Calculated properties

Fe2Ge3Nb2Sc2Si [Cm] by HISS+SOC (remark: doubtful: it includes the strain energy of another functional's geometry) → ΔH_mix relative to ScNbFeSi2 (C2/m) and ScNbFeGe2 (C2/m) -28.42 meV per atom